Cu (001)/Y2SiO5 (001) (X2 oxyorthosilicate structure) / r²SCAN+rVV10 (remark: this method failed a lab check: a work of adhesion's change between two substrates) / interface separation energy: 1.05 J/m^2 / work of adhesion (limited to the metal's work of cohesion): 1.05 J/m^2 / contact angle: 119 °
Fm-3m KBr(110) on Fm-3m BaO(100) / r²SCAN+rVV10 / work of separation per unit area: 0.318 J/m^2 / shortest interatomic distance across the interface: 2.83 Å / interface dipole: 0.583 eV
F-43m BeTe (110) on R-3c InF3 (01-12) / r²SCAN+rVV10 / work of separation per unit area: 1.07 J/m^2 / shortest interatomic distance across the interface: 1.51 Å / interface dipole: 0.285 eV
Fddd TiSi2 (010) on F-43m CuI (110) / r²SCAN+rVV10 (remark: this method failed a lab check: work of separation) / work of separation per unit area: 1.07 J/m^2
Im-3m Ta (110) on R-3m SrSn2As2 (0001) / r²SCAN+rVV10 / work of separation per unit area: 1.58 J/m^2 / shortest interatomic distance across the interface: 2.76 Å / contact potential difference Φ(Ta) − Φ(SrSn2As2): 1.16 eV
P42/mnm MoO2(100) on Pm-3m SrTiO3(100) / r²SCAN+rVV10 (remark: this method failed a lab check: work of separation) / work of separation per unit area: 1.07 J/m^2
C2/m TaSb2 (20-1) on P6/mmm ThNi2 (0001) / r²SCAN+rVV10 / work of separation per unit area: 2.82 J/m^2 / shortest interatomic distance across the interface: 2.46 Å / contact potential difference Φ(TaSb2) − Φ(ThNi2): 0.138 eV
Im-3m Li(100) on P4/mmm PdHg(101), fit 3 / r²SCAN+rVV10 / work of separation per unit area: 1.71 J/m^2 / shortest interatomic distance across the interface: 2.46 Å / contact potential difference Φ(Li) − Φ(PdHg): -1.73 eV
Fm-3m Au(111) on Immm CsS(011) / r²SCAN+rVV10 (remark: this method failed a lab check: work of separation) / work of separation per unit area: 0.453 J/m^2
Fm-3m TaC (100) on Fm-3m Cu (111), coincidence cell 3 / r²SCAN+rVV10 / work of separation per unit area: 2.32 J/m^2 / shortest interatomic distance across the interface: 2.06 Å / contact potential difference Φ(TaC) − Φ(Cu): -1.43 eV
R-3m Ca2PI (10-14) on I-42d CuInSe2 (110) / r²SCAN+rVV10 / work of separation per unit area: 0.771 J/m^2 / shortest interatomic distance across the interface: 2.20 Å / interface dipole: -1.47 eV
P4mm BaTiO3 (100) on C2/m Y2Si2O7 (110) / r²SCAN+rVV10 / work of separation per unit area: 1.36 J/m^2 / shortest interatomic distance across the interface: 2.02 Å
Im-3m Li (100) on Fm-3m Ac (111) / r²SCAN+rVV10 / work of separation per unit area: 1.04 J/m^2 / shortest interatomic distance across the interface: 3.45 Å / contact potential difference Φ(Li) − Φ(Ac): -0.109 eV
Pm-3n Nb3Te (111) on R-3 MgPSe3 (0001) / r²SCAN+rVV10 (remark: this method failed a lab check: work of separation) / work of separation per unit area: 2.39 J/m^2
Fm-3m Ar(100) on Fm-3m MgS(100) / r²SCAN+rVV10 / work of separation per unit area: 0.174 J/m^2 / shortest interatomic distance across the interface: 3.38 Å / interface dipole: -0.447 eV
Fm-3m BaF2 (111) on Fd-3m Si (110), coincidence cell 2 / r²SCAN+rVV10 / work of separation per unit area: 0.852 J/m^2 / shortest interatomic distance across the interface: 1.72 Å / interface dipole: -2.42 eV
P42/nmc Zn3P2(001) on I4/mmm La2O2Te(102), fit 2 / r²SCAN+rVV10 / work of separation per unit area: 0.660 J/m^2 / shortest interatomic distance across the interface: 1.98 Å / interface dipole: 2.05 eV
Im-3m Cs (100) on Fm-3m NbN (100) / r²SCAN+rVV10 / work of separation per unit area: 0.400 J/m^2 / shortest interatomic distance across the interface: 3.33 Å / contact potential difference Φ(Cs) − Φ(NbN): -1.09 eV
Pa-3 RuTe2 (100) on P4/nmm ThOTe (001) / r²SCAN+rVV10 / work of separation per unit area: 0.263 J/m^2 / shortest interatomic distance across the interface: 3.54 Å / interface dipole: -0.0604 eV
Im-3m Mo(100) on Fm-3m NbC(100), fit 2 / r²SCAN+rVV10 / work of separation per unit area: 3.82 J/m^2 / shortest interatomic distance across the interface: 2.21 Å / contact potential difference Φ(Mo) − Φ(NbC): 0.242 eV
Cmcm YSi (001) on Cmcm HfTe5 (010) / r²SCAN+rVV10 / work of separation per unit area: 0.853 J/m^2 / shortest interatomic distance across the interface: 2.54 Å / contact potential difference Φ(YSi) − Φ(HfTe5): -1.38 eV
Fm-3m NaI(100) on Pa-3 ZnSe2(100) / r²SCAN+rVV10 / work of separation per unit area: 0.397 J/m^2 / shortest interatomic distance across the interface: 2.96 Å / interface dipole: -0.314 eV
I4/mcm W5Si3 (110) on Fm-3m Cu (111) / r²SCAN+rVV10 / work of separation per unit area: 3.80 J/m^2 / shortest interatomic distance across the interface: 2.35 Å / contact potential difference Φ(W5Si3) − Φ(Cu): -0.227 eV
Ibam SiS2 (110) on P21/c NdPO4 (011) / r²SCAN+rVV10 / work of separation per unit area: 0.321 J/m^2 / shortest interatomic distance across the interface: 2.94 Å / interface dipole: -0.251 eV